Calculated properties

Task: estimate the PBE result for Li₅AlS₄ [P2₁/m].
Answer: magnetic moment 0.00 μ_B/atom

Task: estimate the HSEsol result for RbNbBr₆ [F4̄3m].
Answer: magnetic moment 0.00 μ_B/atom

Task: estimate the r2SCAN+rVV10 result for GdHBr [R-3m].
Answer: magnetic moment 0.00 μ_B/atom

Task: estimate the r2SCAN result for copper aluminium ditelluride (CuAlTe₂) [Pna2₁].
Answer: magnetic moment 0.00 μ_B/atom

Q: What does r2SCAN give for KBa₂FeSe₄ [I4̄2m]?
A: The magnetic moment is 0.00 μ_B/atom.

Task: estimate the r2SCAN result for UAuGe [P6₃/mmc].
Answer: magnetic moment 0.00 μ_B/atom

Q: What does r2SCAN give for Eu₃V₂O₇ [I4/mmm]?
A: The magnetic moment is 1.92 μ_B/atom.

Task: estimate the PBE result for YUB₈ [Cmmm].
Answer: magnetic moment 0.00 μ_B/atom

Task: estimate the r2SCAN+U result for Li₃Ni₂O₅ [C2] (remark: the magnetic order is undecided).
Answer: magnetic moment 0.10 μ_B/atom

Q: What does r2SCAN+D4 give for boron(III) fluoride (BF₃) [P4₁2₁2]?
A: The magnetic moment is 0.00 μ_B/atom.

Q: What does PBE give for Co₃Ni [P6₃/mmc]?
A: The magnetic moment is 1.40 μ_B/atom.

Task: estimate the PBE result for CuAu [Imma].
Answer: magnetic moment 0.00 μ_B/atom

Q: What does PBE give for AuCu3-type uranium trialuminide?
A: The magnetic moment is 0.00 μ_B/atom.

Q: What does r2SCAN+U give for KCrSn₂O₆ [Pm] (remark: the magnetic order is undecided)?
A: The magnetic moment is 0.00 μ_B/atom.

Q: What does r2SCAN+rVV10 give for RbLaGeS₄ [P2₁]?
A: The magnetic moment is 0.00 μ_B/atom.

Q: What does r2SCAN+rVV10 give for Cs2BiSbSe4 [P21]?
A: The magnetic moment is 0.00 μ_B/atom.

Task: estimate the r2SCAN result for antiperovskite Sc₃InN.
Answer: magnetic moment 0.00 μ_B/atom

Q: What does r2SCAN+rVV10 give for Na₃Mg₂(CN₂)₂(N₃)₃ [C2/m]?
A: The magnetic moment is 0.00 μ_B/atom.

Q: What does rev-vdW-DF2 give for dicesium selenide (Cs₂Se) [I4/mmm]?
A: The magnetic moment is 0.00 μ_B/atom.

Task: estimate the r2SCAN+rVV10 result for stannous selenide (SnSe) [R3m].
Answer: magnetic moment 0.00 μ_B/atom

Task: estimate the HSEsol result for NaLi₃Cl₄ [Cmmm].
Answer: magnetic moment 0.00 μ_B/atom

Q: What does PBE give for rutile GeO2 [P42/mnm]?
A: The magnetic moment is 0.00 μ_B/atom.

Q: What does PBE give for CrB-type vanadium monoboride?
A: The magnetic moment is 0.00 μ_B/atom.

Task: estimate the PBE result for rock-salt lanthanum monoantimonide.
Answer: magnetic moment 0.00 μ_B/atom